Simulation summary

PtRh2Fe (space group P4/mmm) was studied in BEEF-vdW, where its density of states within about 0.4 eV of the Fermi energy equals 0.955 states/eV per atom, its spin polarisation near the Fermi level equals 0.65 % and its highest spin magnetic moment among all atomic sites equals 3.111 μB. Fe3RuP4 (space group C2) was studied in DFT-r2SCAN, where its density of states within about 0.4 eV of the Fermi energy equals 0.547 states/eV per atom, its Voigt–Reuss–Hill shear modulus equals 77.74 GPa, its polycrystalline Young's modulus (Hill) equals 207.8 GPa, its highest Γ-point phonon frequency of the simulation cell equals 464.1 cm⁻¹, its formation energy referenced to the Immm phases of RuP and FeP equals 28.95 meV/atom and its VRH Poisson's ratio equals 0.337.